Computed values

Task: estimate the r²SCAN+rVV10 with spin–orbit coupling result for Ni adatom on a freestanding GaS monolayer (remark: such values missed their lab check).
Answer: transition level above valence band (+2/+1) -0.84 eV, transition level below conduction band (+2/+1) 3.65 eV, transition level relative to the vacuum level (+2/+1) -7.33 eV, transition level above valence band (+1/0) 0.29 eV, transition level below conduction band (+1/0) 2.51 eV and transition level relative to the vacuum level (+1/0) -6.20 eV

Q: What does DD-PBE0 give for an interstitial O2 molecule in amorphous Ga-Zn oxide (Ga:Zn = 1:1) (at a site beside a void where it rests at charge 0 as a triplet O2 molecule, with O bonded to no metal, and O bonded to no metal) (remark: a learned potential made the glass; not checked against measurements, and a related check on crystals missed; one site in one model; includes a lasting rearrangement of the glass)?
A: The effective correlation energy U is -0.79 eV.